Simulation summary

crystal  functional  remark  result
R-3m CuAlO2(01-12) on R-3m RbErO2(0001)  r2SCAN+rVV10 with HSE06 band edges  4f levels left out  valence band lineup (film measured from the substrate) -2.38 eV; conduction band lineup (film measured from the substrate) -3.97 eV
TaNi2Ga on SiGe(110)  r2SCAN with HSE06 band edges  this method failed its lab check  n-type Schottky barrier height 0.64 eV; p-type Schottky barrier height 0.40 eV